Simulation summary

Within ωB97X-D3(BJ), gaseous TiCpF3⁺ (doublet, cation of: (cyclopentadienyl)trifluorotitanium) is found to have a largest F-Ti-F angle of 112 degrees.